Computed values

Compound	Space group	Case	Method	Surface energy per unit area [J/m²]	experiment
2H-Ag	-	(0001)-oriented surface, 21.1 Å thick film	GGA-PBEsol	0.99	Ag (Fm-3m): mean surface energy = 1.14 J/m² (crystal-vapor)
TiPtSi2	Pmn21, no. 31	(1 0 0)-oriented surface, 3.6 Å thick film	PET-MAD-S 1.6 (machine-learned potential)	1.40	-